- trigonal ZrSeTe (P3m1, No. 156), two-dimensional structure, 3 layers thick: vdW-DF-C09 density of states within about 0.2 eV of the Fermi level 0.221 states/eV per atom
- tetragonal WSi2 (I4/mmm, No. 139), (001) surface plane, film thickness 15.6 Å: LDA density of states within about 0.2 eV of the Fermi level 0.422 states/eV per atom
- CrB-type NbB (Cmcm, No. 63), (001) surface plane, film thickness 6.3 Å: r2SCAN density of states within about 0.2 eV of the Fermi level 0.307 states/eV per atom
- monoclinic CrTi3N4 (C2/m, No. 12), (010) surface plane, film thickness 4.4 Å: PBEsol density of states within about 0.2 eV of the Fermi level 0.551 states/eV per atom, spin polarisation near the Fermi level 15.39 %, largest spin moment on one atom 1.317 μB
- ZrSnTe4 (P2/m), sheet, 1 layer: LDA density of states within about 0.2 eV of the Fermi level 0.367 states/eV per atom
- zinc blende BiGa, (110) surface plane, film thickness 6.8 Å: WC density of states within about 0.2 eV of the Fermi level 0.150 states/eV per atom
- LaRu2P2 (I4/mmm), (101) surface, 11.4 Å film: PBE density of states within about 0.2 eV of the Fermi level 0.696 states/eV per atom
- eta-Sn4Au (Ccce, No. 68), (001) surface plane, film thickness 12.9 Å: r2SCAN density of states within about 0.2 eV of the Fermi level 0.435 states/eV per atom